DFT results

Task: estimate the r²SCAN result for HfCoAs (F-43m, cubic).
Answer: bulk modulus 171 GPa

Q: What does r²SCAN give for Li18CaMg2Hf6Zr6N24 (C2/m, monoclinic)?
A: The theoretical band gap is 1.90 eV.